Task: estimate the r²SCAN result for CoFeAlSe4 (P4_122).
Answer: calculated min. direct gap 0.49 eV

Q: What does r²SCAN give for CaSn2O5 (P-1)?
A: The number of electrons in occupied 5s states per Sn atom is 0.7, the Sn 5s-band center vs. VBM (occupied states) is -6.09 eV, the number of electrons in occupied 5p states per Sn atom is 0.9, the Sn 5p-band center vs. VBM (occupied states) is -3.32 eV, the number of electrons in occupied 2p states per O atom is 5.1 and the O 2p-band center vs. VBM (occupied states) is -1.77 eV.